Simulation summary

a-InGaZnO4 at a low density of 4.75 g/cm³, O atom (bonded to 3 In; 2.68 Å from the defect) at interstitial H (charge -1; as H on metal; nearest metals Ga at 1.7 Å, In at 2.0 Å, In at 2.4 Å, In at 3.2 Å and Ga at 3.4 Å) / r2SCAN meta-GGA (remark: not checked against measurements; a learned potential made the glass; usually not the lowest form at this charge; without the cell's charged background, about 0.2 eV higher per unit of positive charge; with the core hole its sign may differ) / initial-state O 1s core-level binding energy shift relative to the O average in the defect-free film: -0.70 eV / defect-induced initial-state shift in the O 1s binding energy of the same atom: -0.39 eV